Formula; Symmetry; Case; Method; Remark; Effective mass of electrons [mₑ]; expt.
YCuS2O8; Amm2; -; DFT-LDA; -; 0.56; -
AlB3N4; P-6m2, no. 187; -; rev-vdW-DF2; -; 0.69; -
Mo3WS8; Imm2, no. 44; -; vdW-DF-C09; doubtful; 0.57; -
TiHfSr2O6; Amm2, no. 38; +1.5% biaxial (001) strain at constant perpendicular cell length; DFT (PBE); -; 2.93; -
BaCaW2O8; I-4; -; DFT-LDA; doubtful; 1.86; -
HfWO5; I4mm; -; DFT (PBE); -; 0.46; -
Ti2ZrPb3O9; Pm, no. 6; -0.5% axial strain in the [010] direction; DFT (PBE); doubtful; 0.95; -
K3CsCl4; R-3m, no. 166; -1.6% axial strain in the [11-20] direction; DFT (PBE); -; 0.45; -
Zn3O2S; Imm2, no. 44; under an applied pressure of 3 GPa; DFT-LDA; -; 0.16; -
Bi2Ag2KCs3; Pm, no. 6; -; RPBE; -; 0.20; -
AlGaSb2; Cm, no. 8; -; DFT (PBE); doubtful: the gap is so narrow that the bands may be inverted; 0.04; -
fluorite CdF2; Fm-3m; -3% uniaxial strain along [110]; vdW-DF-C09; -; 0.36; unstrained CdF2 (Fm-3m): electron mass 0.4 m_e